Calculated properties

## aqueous [Hg(C2H8N2)(H2O)4]²⁺ ion, octahedral, singlet, ligand bound by 2 amine N; ligand, in any protonation state: ethylenediamine
ωB97M-V/SMD//B3LYP-D4 with 12 explicit outer waters results
total intrinsic atomic orbital charge on the outer waters: 0.35 e

## zinc-blende BN, complex formed by a missing B atom and C on the B site, charge -2, atom: N with 3 B at 1.46 Å, 1.7 Å from the defect
PBEsol ΔSCF on r²SCAN geometries results
remark: such values missed their lab check
core-level N 1s binding-energy shift (relative to the perfect crystal): -3.69 eV

## diamond-cubic Ge [Fd-3m], Cd on Ge's site
r2SCAN results
remark: this charge state isn't settled
Bader charge of the Cd atom (defect charge 0): 0.15 e

## a 6-atom Ni cluster on bare β-Mo2N(001), lowest form found, unreacted with the surface
PBEsol results
remark: the same calculation in r2SCAN+rVV10 missed its lab check
binding energy per atom against isolated adatoms (positive if bound): 0.10 eV
energy to detach one atom as an isolated adatom: 0.15 eV
energy per atom relative to the bulk metal: 0.50 eV
binding energy per atom against free atoms (positive if bound): 4.96 eV
energy to split into adsorbed clusters of 4 and 2 atoms: 0.32 eV